{"formula": "α-aluminium oxide", "sg": "R-3c, no. 167", "case": "Sb-for-Al substitution (SbAl), charge -1, spin 1/2, about C3 symmetry, nucleus: Al with 6 O at 1.88 to 2.00 Å, 3.17 Å from the atom with the most spin", "xc": "r²SCAN on HSE06 geometries", "aluminum-27 nuclear quadrupole coupling eQV_zz/h [MHz]": 2.44, "∫(ρ↑ − ρ↓) dV over the atom's Voronoi cell [electrons]": 0.025}